At the r²SCAN level, monoclinic CuIrS2 (C2/m) shows a theoretical band-gap energy of 0.50 eV.